Simulation summary

r2SCAN+U run on CuPdRh2O6 (Cmmm) finished: main component V_zz of the EFG tensor at Cu = -14.3 ×10²¹ V/m², η_Q(Cu) = 0.02, size of the Cu NMR quadrupolar coupling C_Q = 76.2 MHz, highest nuclear quadrupole resonance frequency of copper = 38.1 MHz, main component V_zz of the EFG tensor at Rh = 11.8 ×10²¹ V/m², η_Q(Rh) = 0.06
r2SCAN+rVV10 run on C10H12CdN2O8S2 (P21/c) finished: ΔE_hull = 209 meV/atom, cohesive energy (E_coh) = 4.68 eV/atom, density = 2.18 g cm⁻³
r2SCAN meta-GGA run on Sr7Al4Si9 (Fmm2) finished: G = 35.4 GPa, Young's modulus = 86.1 GPa, negative ratio of transverse to axial strain = 0.22, density = 3.21 g cm⁻³, bulk modulus B = 50.3 GPa, Ranganathan–Ostoja-Starzewski anisotropy index = 0.08
r2SCAN meta-GGA run on Mg3NiPt2In3 (P-62m) finished: G = 36.1 GPa, Young's modulus = 96.1 GPa, negative ratio of transverse to axial strain = 0.33, density = 8.91 g cm⁻³, bulk modulus B = 88.1 GPa, Ranganathan–Ostoja-Starzewski anisotropy index = 1.2
r2SCAN meta-GGA run on Ti4Ni5Zn (P4/mmm) finished: average volume per atom = 13.0 Å^3/atom
r2SCAN meta-GGA run on Sr4LaIn5 (P4/mmm) finished: worst-axis ρ_0λ = 24.6 ×10⁻¹⁶ Ω m²
r2SCAN+rVV10 run on InGaHfCl6 (P312) finished: electron effective mass = 2.60 m_0
r2SCAN meta-GGA run on TaPd8Al2 (C2/m) finished: real permittivity ε′ at 633 nm = 3.5, imaginary dielectric function ε_2(633 nm) = 25
r2SCAN meta-GGA run on Ca3Pt4As4 (Pmmm) finished: average volume per atom = 20.0 Å^3/atom
r2SCAN meta-GGA run on La2Y3Ge4 (P21/c) finished: net magnetization = 0.020 T, spin polarization at E_F = -31 %
r2SCAN meta-GGA run on BaIrIn (P21/c) finished: ħω_p = 2.32 eV, root mean square (RMS) electron velocity on the Fermi surface = 3.70 ×10⁵ m/s, figure of merit ρ_0λ = 36.6 ×10⁻¹⁶ Ω m², smallest intraband plasma frequency = 1.68 eV, largest principal plasma frequency = 2.94 eV, best-axis ρλ = 23.2 ×10⁻¹⁶ Ω m²
r2SCAN+rVV10 run on Li2CaIrCl8 (P-1) finished: energy separation to the next valence band of the same spin = 0.03 eV
r2SCAN shifted to the HSE06 gap run on AgAsOF4 (P21/c) finished: static index of refraction (electronic only) = 1.60, high-frequency dielectric constant ε_∞ = 2.57, refractive index n (λ = 589 nm) = 1.62, double refraction at long wavelengths = 0.024, birefringence at a wavelength of 589 nm = 0.026, Abbe number = 49
r2SCAN with spin–orbit coupling run on NaZn(CO3)(OH) (Pc) finished: valence-band spin splitting Δ_v = 0.00 meV, conduction band spin-splitting energy = 0.00 meV
r2SCAN meta-GGA run on NbPd4Cu2 (P1) finished: enthalpy of formation = -0.21 eV/atom
r2SCAN meta-GGA run on Cu5AlSi (Cmcm) finished: ħω_p = 5.50 eV, root mean square (RMS) electron velocity on the Fermi surface = 7.80 ×10⁵ m/s, figure of merit ρ_0λ = 13.6 ×10⁻¹⁶ Ω m², smallest intraband plasma frequency = 4.87 eV, largest principal plasma frequency = 5.80 eV, best-axis ρλ = 12.4 ×10⁻¹⁶ Ω m²
r2SCAN meta-GGA run on FeCoB2 (Amm2) finished: bulk elastic modulus = 286 GPa
r2SCAN meta-GGA run on VNi4Pt (F-43m) finished: average Bader volume per V atom = 9.7 Å^3, average Bader volume per Ni atom = 10.5 Å^3, average Bader volume per Pt atom = 18.0 Å^3
r2SCAN meta-GGA run on Y4AgGa3 (P4/mmm) finished: CIELAB lightness L* = 79, CIELAB a* = 3, yellowness (b*) = 1, C* value in CIELAB color space = 3
r2SCAN meta-GGA run on SrMgSn (Pnma) finished: bulk elastic modulus = 40 GPa
r2SCAN meta-GGA run on CaPtIn2 (Cmcm) finished: optical absorption per unit volume of a small spherical particle in water between 400 and 700 nm = 17 μm²/μm³, optical absorption per unit volume of a small spherical particle in water between 700 and 1350 nm = 6.2 μm²/μm³
r2SCAN+rVV10 run on RaFe2Se4 (I4/m) finished: electron occupation of the 3d subshell per iron atom = 6.4, centroid of the occupied Fe 3d PDOS (E_VBM = 0) = -3.51 eV, electron occupation of the 4p subshell per selenium atom = 4.8, centroid of the occupied Se 4p PDOS (E_VBM = 0) = -2.52 eV
r2SCAN with spin–orbit coupling run on Y3Ni7Pd2 (R-3m) finished: m_L(Pd) with spins along the c direction = 0.003 Bohr magnetons, orbital moment of Pd for a-axis magnetisation = 0.004 Bohr magnetons
r2SCAN meta-GGA run on Sc6Sn5 (Ibam) finished: average Sc Bader charge = 1.44 e, average Sn Bader charge = -1.73 e